Within r2SCAN+rVV10, I-covered Rh(111) at a coverage of 8.0 I atoms/nm², starting from the clean surface (0.75 nm² surface cell) (remark: r2SCAN+rVV10's magnetism here may be an artefact) is found to have a number of cleaved back bonds in the supercell of 0.
Within r2SCAN+rVV10, initially clean α-Al₂O₃(1-102) after 1:2 replacement of oxygen by fluorine (6.6 O nm⁻² replaced) (1.22 nm² surface cell) (remark: a rebuilt layer, which a real surface needn't reach) is found to have a number of cleaved back bonds in the supercell of 3.